Simulation summary

We ran MACE-MPA-0 (machine-learned potential) on BaAlCuS₃ (#63) and found that its compression modulus is 56 GPa.

When Ti₂VAu (#40) is calculated with PET-OMat-S (machine-learned potential), the formation enthalpy is -0.25 eV atom⁻¹.

We ran AM05 on ordered HfPtZn₀.₇₅Cd₀.₂₅ (#2) and found that its N(E) within ~0.4 eV of EF is 0.415 states/eV per atom.

We ran DFT-PBEsol on Fe₅GaIn₂ (#123) and found that its N(E) within ~0.4 eV of EF is 0.935 states/eV per atom, its degree of spin polarisation around EF is -47.67 % and its maximum local spin moment is 2.689 μ_B.